formula  symmetry  system  method  net spin moment [Bohr magnetons per atom]
RhCo7  #187  -  GGA-PBEsol  1.51
α-O  -  at 4.5 GPa  mBJ  1.00